Pd2In3 (space group P63/mmc); HSE06 (remark: doubtful); density of electronic states g(E) within roughly 0.2 eV on either side of the Fermi level: 0.330 states/eV per atom
Co-Pt-Ni-Al compound Co2PtNi2Al5 (space group #99), P4mm order with 9% unlike pairs; PBEsol+DMFT; largest paramagnetic-state d-shell local moment at long times: 0.217 Bohr magnetons; max. instantaneous d moment: 1.323 Bohr magnetons; mass enhancement m*/m: 1.277
Nb-Cr-Mn compound Nb5CrMn4 (space group #123), -1.5% biaxial strain in the (001) plane; r2SCAN (remark: doubtful: the run may have ended in a false, metastable or unconverged electronic or spin state); density of electronic states g(E) within roughly 0.2 eV on either side of the Fermi level: 0.545 states/eV per atom; maximum atom-resolved spin moment: 0.000 Bohr magnetons
TiMoTaO6 (titanium molybdenum tantalum oxide) (space group #163), -1.5% uniaxial strain along [11-20]; PBEsol+DMFT; largest paramagnetic-state d-shell local moment at long times: 2.753 Bohr magnetons; max. instantaneous d moment: 2.932 Bohr magnetons
Ta6FeP2 (tantalum iron phosphide) (space group #189), +2.25% shear strain between [1-100] and [11-20]; LDA; density of electronic states g(E) within roughly 0.2 eV on either side of the Fermi level: 0.709 states/eV per atom
ζ-FeZn13; PBEsol; density of electronic states g(E) within roughly 0.4 eV on either side of the Fermi level: 0.284 states/eV per atom
Ge2SeTe, ultrathin sheet; GW (G0W0 from r2SCAN); computed energy band gap: 1.00 eV
Na2US3 (sodium uranium sulfide) (space group #12); MACE-MPA-0+D3(BJ) (machine-learned potential); atomic volume: 21.9 Å³/atom
Pt2PdNi4 (space group C2/m), no spin; WC (remark: doubtful: it includes the strain energy of another functional's geometry); total energy relative to the FM-initialised calculation: 57.78 meV per Ni atom
Hg3GeS2Se2 (space group Cmmm), on the lattice of Pb3GeS2Se2; r2SCAN; reflectivity at 589 nm: 51.82 %; n at 589 nm: 3.404; Im(ñ) at 589 nm: 2.978; n at 193 nm: 1.135; Im(ñ) at 193 nm: 1.129
MgAuP (magnesium gold phosphide) (space group #194), at 8 GPa; PBEsol; density of electronic states g(E) within roughly 0.2 eV on either side of the Fermi level: 0.193 states/eV per atom
Mg8Cu5AuGe2 (magnesium copper gold germanide) (space group #12), at 4 GPa; r2SCAN; cell parameter a: 14.82 Å; b: 4.413 Å; lattice parameter c: 7.663 Å; D_calc: 5.740 g/cm³; avg. NN distance rNN: 2.671 Å; minimum distance from Au to its nearest neighbors: 2.716 Å
CrTi3C2N2 (space group P-6m2); r2SCAN; D_calc: 5.077 g/cm³; avg. NN distance rNN: 2.155 Å; cell parameter a: 2.986 Å; lattice parameter c: 10.49 Å; average nearest-neighbor distance at the 6-coordinate Ti site: 2.171 Å
stannite Cu2CdGeTe4, -1% uniaxial strain along [001]; B1WC; computed min. direct gap: 0.671 eV
TaNb2CN2 (space group #156); PBEsol; density of electronic states g(E) within roughly 0.2 eV on either side of the Fermi level: 0.403 states/eV per atom
NaCaLuF6 (sodium calcium lutetium fluoride) (space group #143); PBEsol; atomic volume: 11.8 Å³/atom
Cs2CuAsCl6 (space group #225); PBEsol; compression modulus: 39 GPa
Cu3InO6 (copper indium oxide) (space group #65); BEEF-vdW (remark: doubtful); heat of formation: -0.69 eV/atom
CaVCrB6 (calcium vanadium chromium boride) (space group #44), +1.6% biaxial strain in the (001) plane, other dimensions held; HSE06; computed energy band gap: 0.00 eV
Sr2MgGa2As4 (strontium magnesium gallium arsenide) (space group #12), +3% shear strain between [100] and [010]; PBEsol; density of electronic states g(E) within roughly 0.2 eV on either side of the Fermi level: 0.193 states/eV per atom; strain-induced change in total energy: 1.809 meV atom⁻¹; shear stress: 0.826 GPa
Y-Cr-Ga compound YCr2Ga2 (space group #139); r2SCAN; D_calc: 5.976 g/cm³; avg. NN distance rNN: 2.650 Å; cell parameter a: 3.955 Å; lattice parameter c: 11.81 Å; average nearest-neighbor distance at the 5-coordinate Ga site: 2.588 Å
GeAs2O7 (space group #176); HSE06; heat of formation: -1.35 eV/atom
MgAg2SnSe4 (magnesium silver tin selenide) (space group #121), -0.75% biaxial strain in the (110) plane; PBEsol; atomic volume: 26.6 Å³/atom
YSc2As3 (yttrium scandium arsenide) (space group #139); HSE06; computed energy band gap: 0.00 eV
AgAuIn2S4 (silver gold indium sulfide) (space group #17); PET-OMat-S+D3(BJ) (machine-learned potential); wavenumber of the lowest-lying optical phonon at the Brillouin zone centre (negative if imaginary): -29.41 1/cm
TaTi2O6 (tantalum titanium oxide) (space group #162), P-31m order with 33% unlike pairs; MACE-MPA-0 (machine-learned potential); elastic stiffness constant C44: 45.91 GPa; highest zone-center phonon frequency of the computed cell: 647.5 1/cm; total energy with respect to the P-31m configuration with 67% unlike-atom pairs: 53.94 meV atom⁻¹; Voigt-Reuss-Hill Poisson ratio ν_VRH: 0.303; longitudinal acoustic velocity (polycrystalline average): 5.781 km s⁻¹; shear sound speed (polycrystalline): 3.072 km s⁻¹
Y-Fe-Ga compound Y3FeGa5 (space group #189); HISS; net magnetization: 0.36 μB/atom
WTiS2Se2 (space group #187), +2.4% biaxial strain in the (0001) plane; optB88-vdW (remark: doubtful: the average over energy may be far from the value at the Fermi level itself, and can even change the other way); density of electronic states g(E) within roughly 0.2 eV on either side of the Fermi level: 0.507 states/eV per atom
InTlF6 (indium thallium fluoride) (space group #148); HSE06; computed energy band gap: 4.68 eV
B4N2PSb (space group Cm); PET-OMat-S (machine-learned potential); heat of formation: 0.04 eV/atom
Cs3GeSb3 (space group Cm); LDA (remark: doubtful: it includes the strain energy of another functional's geometry); heat of formation: -0.46 eV/atom
hexagonal SrNiO3 (space group #194), +0.8% biaxial strain in the (11-20) plane; AM05 (remark: doubtful); conduction-band effective mass: 1.25 mₑ